crystal, space group, theory, remark, result
K2TlInI4, P2/m, r2SCAN+rVV10, -, theoretical direct band gap 2.88 eV; theoretical energy gap including spin-orbit interaction 2.67 eV
CsCuF5, Immm, HSE06, -, theoretical direct band gap 2.60 eV
Li2LaIO6, R-3, r2SCAN, -, theoretical direct band gap 3.89 eV; theoretical energy gap including spin-orbit interaction 3.75 eV
KMo(SO4)2, P-3, HSE06, -, theoretical direct band gap 4.79 eV
MnInF4, P-1, HSE06, -, theoretical direct band gap 3.23 eV
CoMnPa2O8, I-4, HSE06, -, theoretical direct band gap 2.45 eV; theoretical energy gap including spin-orbit interaction 2.10 eV
FeTiTe, F-43m, HSE06, -, theoretical direct band gap 2.63 eV; theoretical energy gap including spin-orbit interaction 2.01 eV; theoretical minimum direct band gap with spin-orbit coupling 2.61 eV
EuCN2, Pnma, HSE06, -, theoretical direct band gap 2.50 eV
CaFeV(P2O7)2, P1, HSE06, -, theoretical direct band gap 2.80 eV
Pd3P2Se6S2, P-3m1, r2SCAN+rVV10, -, theoretical direct band gap 1.46 eV
Ba2InIrO6, C2/m, HSE06, -, theoretical direct band gap 1.23 eV
Rb2HgZnF6, Fm-3m, r2SCAN, -, theoretical direct band gap 2.30 eV; theoretical energy gap including spin-orbit interaction 2.24 eV
K2ZrAs2O6, P-3m1, HSE06, -, theoretical direct band gap 5.05 eV; theoretical energy gap including spin-orbit interaction 4.71 eV
TlTmTe2, R-3m, HSE06, 4f levels left out, theoretical direct band gap 2.06 eV; theoretical energy gap including spin-orbit interaction 0.82 eV; theoretical minimum direct band gap with spin-orbit coupling 1.83 eV
YSb3O9, P21/m, HSE06, -, theoretical direct band gap 3.40 eV; theoretical energy gap including spin-orbit interaction 3.38 eV; theoretical minimum direct band gap with spin-orbit coupling 3.41 eV
CsInP2S7, C2, HSE06, -, theoretical direct band gap 3.16 eV; theoretical energy gap including spin-orbit interaction 3.14 eV
BiNiF5, C2/c, r2SCAN+U, -, theoretical direct band gap 4.58 eV; theoretical energy gap including spin-orbit interaction 3.91 eV
Re2SCl12, P21/m, HSE06, -, theoretical direct band gap 2.61 eV
CsMnPuF6, P312, r2SCAN+U, -, theoretical direct band gap 1.27 eV; theoretical energy gap including spin-orbit interaction 1.12 eV
AgUBr5, C2/c, HSE06, -, theoretical direct band gap 3.01 eV
NaPH2, C2/c, HSE06, -, theoretical direct band gap 3.22 eV; theoretical energy gap including spin-orbit interaction 3.09 eV
TlIn5Br6, C2/m, r2SCAN+rVV10, -, theoretical direct band gap 1.32 eV; theoretical energy gap including spin-orbit interaction 1.26 eV
NaPu2Br6, R3, r2SCAN+rVV10, -, theoretical direct band gap 0.32 eV; theoretical energy gap including spin-orbit interaction 0.19 eV
Li2Cr2O7·2H2O, Cc, HSE06, -, theoretical direct band gap 4.31 eV; theoretical energy gap including spin-orbit interaction 4.30 eV